{"formula": "CoSi2", "sg": "Fm-3m", "case": "(111) cleavage through a layer of substitutional Nb on Co sites, fluorite-type structure, 2.05 Nb per nm² (1 per 4 primitive surface cells), charge-neutral cell, cleaved between atomic planes 1.53 Å apart, Si-terminated on both sides", "xc": "r²SCAN", "remark": "not checked against measurements", "change in the relaxed work of separation per Nb atom (its segregation energy from the crystal to the new surface, negative if it embrittles) [eV]": -1.28, "relative change in the relaxed work of separation (from the pure crystal's) [%]": -12.5, "relaxed work of separation (both faces together) [J/m²]": 2.94}